pristine Ru(0001), reaction [C5H6O2]H* + HfCp(NMe2)3 → [C5H6O2]Hf(C5H5)(NMe2)2* + HNMe2 (HfCp(NMe2)3 = (cyclopentadienyl)tris(dimethylamido)hafnium) at a full inhibitor layer of acetylacetone (enol) (bound by Hacac → C5H7O2* + ½ H2; 2.5 per nm²), lateral cell area 1.57 nm², under 10 Pa of gas; transition-state theory on r2SCAN+rVV10 (remark: not checked against measurements; with estimated vibrations); Arrhenius parameter Ea for the rate constant from the adsorbed state at 250 °C: 0.53 eV; log₁₀ of the Arrhenius prefactor for the surface reaction starting from the adsorbed state, in s⁻¹, at 250 °C: 8.4; log10 of the surface reaction rate constant relative to the adsorbed state, k in s⁻¹, T = 250 °C: 3.2; log10(k_−1/s⁻¹) for the reverse step at 250 °C: 7.9; base-10 logarithm of the reactive sticking coefficient, 250 °C: -7.1
bare (100) face of TiN, reaction Mo(cht)(CO)3 → Mo(cht)(CO)2* + CO* (Mo(cht)(CO)3 = tricarbonyl(cycloheptatriene)molybdenum) at a full inhibitor layer of acetic acid (bound by AcOH → C2H3O2* + ½ H2; 5.6 per nm²), less one molecule per cell,, lateral cell area 1.78 nm², under 10 Pa of gas; transition-state theory on rev-vdW-DF2//r2SCAN+rVV10 (remark: not checked against measurements; a higher saddle may lie on the way; from a constrained structure, not a true saddle; its electronic state is in doubt; with estimated vibrations); Arrhenius parameter Ea for the rate constant from the adsorbed state at 250 °C: 1.07 eV; log10 of the surface reaction rate constant relative to the adsorbed state, k in s⁻¹, T = 250 °C: 2.7; log10(k_−1/s⁻¹) for the reverse step at 250 °C: 11.5; log10(r_fwd / s⁻¹) per site at 250 °C, reverse reaction neglected: -4.8
OH/H-terminated Si(100)-(2×1) (one of each per dimer, all OH on the same side of the dimer row), reaction Mo(CO)6 → Mo(CO)5* + CO, lateral cell area 1.18 nm², under 10 Pa of gas; transition-state theory on r2SCAN+rVV10 (remark: this method missed its lab check on sticking probabilities); Arrhenius parameter Ea for the rate constant from the adsorbed state at 250 °C: 1.30 eV; log₁₀ of the Arrhenius prefactor for the surface reaction starting from the adsorbed state, in s⁻¹, at 250 °C: 12.8; log10 of the surface reaction rate constant relative to the adsorbed state, k in s⁻¹, T = 250 °C: 0.2; log10(k_−1/s⁻¹) for the reverse step at 250 °C: 8.4; base-10 logarithm of the reactive sticking coefficient, 250 °C: -13.1
pristine Mo(110), reaction Ru(EtCp)2 → C14H17Ru* + H* (by C-H scission; Ru(EtCp)2 = bis(ethylcyclopentadienyl)ruthenium) at a full inhibitor layer of butanethiol (bound by BuSH → C4H9S* + ½ H2; 5.9 per nm²), less one molecule per cell,, lateral cell area 1.54 nm², under 10 Pa of gas; transition-state theory on rev-vdW-DF2//r2SCAN+rVV10 (remark: not checked against measurements; an unconfirmed saddle; the inhibitors move aside, over an unknown barrier; with estimated vibrations); Arrhenius parameter Ea for the rate constant from the adsorbed state at 250 °C: 1.53 eV; log10 of the surface reaction rate constant relative to the adsorbed state, k in s⁻¹, T = 250 °C: -1.8; log10(k_−1/s⁻¹) for the reverse step at 250 °C: 6.4; base-10 logarithm of the reactive sticking coefficient, 250 °C: -15.2